crystal	space group	case	theory	result
Au₃Cs₃P₂	R-3m	uniaxially strained by +2.25% along [11-20]	DD-PBE0	calculated smallest direct gap 2.032 eV
Al₂GaIn₃N₆	P3m1	+2.4% biaxial strain in (0001), no Poisson relaxation	HSE06	calculated smallest direct gap 1.569 eV; energy relative to the unstrained cell 17.37 meV/atom; mean in-plane stress, positive in tension 8.463 GPa